With r2SCAN, we obtain for La4ZrPb3O4 [I4mm] (remark: without LO-TO splitting) an ω_max(Γ) of 507 cm^-1.
With LDA, we obtain for Ni2InSn [P63/mmc] a near-Fermi-level density of states (DOS, window half-width ≈ 0.2 eV) of 0.336 states/eV per atom.
With AM05, we obtain for AlVO4 [Fd-3m] an E_form of -2.46 eV per atom.
Calculations on LaScGa2 [P4/mmm] with LDA yield an E_form of -0.62 eV per atom.
Calculations on ThSi2-type YSi2 [I41/amd] (+3% uniaxial strain along [100], other dimensions held) with r2SCAN yield a mean nearest-neighbour distance of 2.608 Å, a shortest Si–X distance (X in the first shell) of 2.366 Å and a largest Si–ligand distance in the first coordination shell of 2.403 Å.
With PBEsol, we obtain for Ga5P3As2 [I-4m2] a computed minimum direct band gap of 1.170 eV. When GaP0.6As0.4 (alloy, F-43m) is measured, the smallest direct gap is 2.16 eV (polycrystal, 1e+17 carriers per cm³, 300 K, electroreflectance).
Calculations on CsAg3Se2 [P-3m1] with r2SCAN50 yield a computed minimum direct band gap of 5.402 eV.
With r2SCAN, we obtain for KRb3Pt2H4 [P-4m2] (remark: without LO-TO splitting) an ω_max(Γ) of 2013 cm^-1.
Calculations on RuPt [Pmma] with BEEF-vdW yield a mean atomic volume of 14.9 Å³ per atom.
With HSE06, we obtain for Ba4Cd4SiGe3 [I4mm] an E_form of -0.48 eV per atom.
Calculations on Sr4Ti3O10 [I4/mmm] with PBEsol (remark: without LO-TO splitting) yield an ω_max(Γ) of 730 cm^-1.
Calculations on In4NAs3 [R3m] (-2.4% (0001) biaxial strain, out-of-plane dimension fixed) with PBEsol yield a near-Fermi-level density of states (DOS, window half-width ≈ 0.2 eV) of 0.108 states/eV per atom, a strain energy of 13.16 meV per atom and an avg. in-plane stress (+ = tension) of -3.735 GPa.
Calculations on Hf4ZnC2P [P-6m2] with HSE06 yield an E_form of -0.91 eV per atom.
With r2SCAN+D3(BJ), we obtain for HfZr3SeTe7 [Pm] an E_form of -1.11 eV per atom.
Calculations on GeC [Iba2] with HSE06 yield a computed energy band gap of 0.92 eV.
Calculations on Sr2TlInBr5Cl [P1] with r2SCAN yield a direction-averaged optical dielectric constant of 3.241 and a directionally averaged long-wavelength refractive index of 1.800.